| formula | symmetry | method | density of states within about 0.2 eV of the Fermi level [states/eV per atom] | spin polarisation near the Fermi level [%] | largest spin moment on one atom [μB] |
|---|---|---|---|---|---|
| FeCo2PdN | P4/mmm | DFT-PBEsol | 0.913 | -60.94 | 2.508 |
| Mn₃Pd | Pm3̄m | HISS | 0.339 | -44.55 | 3.937 |